Al₅In₂As₄Sb₃ [R3m] / PET-OMat-S (machine-learned potential) / volume 27.9 Å3/atom